{"compound": "amorphous phase of In-Ga-Zn-O with 5:1:3 cation stoichiometry", "system": "O atom (bonded to 4 In; to 3 In and 1 Zn without the defect; 3.92 Å from the defect) at an O vacancy holding two H (charge +2; as one H on metal and a hydroxyl; the missing O was bonded to 3 In and 1 Zn; nearest metals In at 2.1 Å, In at 2.1 Å, In at 2.6 Å, Zn at 2.7 Å and In at 3.6 Å)", "method": "HSE06 on r²SCAN geometries", "remark": "such values missed their lab check; a learned potential made the glass; includes a lasting rearrangement of the glass", "NQCC C_Q for ¹⁷O [MHz]": 2.73}
{"compound": "inward diffusion of H at the Ru(0001) surface", "system": "the most weakly bound atom of an adsorbed layer of 10.5 H atoms/nm² (6 per cell), with the others left on the surface, from its most stable site on the surface to that up to 2.15 Å deep, no tunneling", "method": "r²SCAN+rVV10 + harmonic transition-state theory on rescaled rev-vdW-DF2 geometries and vibrations", "remark": "not checked against measurements; metastable, as a structure with another adatom moved lies lower; rough, as the saddle is mainly a motion of other atoms; the saddle leads to a state with another adatom moved", "base-10 logarithm of the rate constant in s⁻¹ at 200 °C": 3.0, "base-10 logarithm of the rate constant in s⁻¹ at 300 °C": 4.8, "base-10 logarithm of the rate constant in s⁻¹ at 400 °C": 6.1}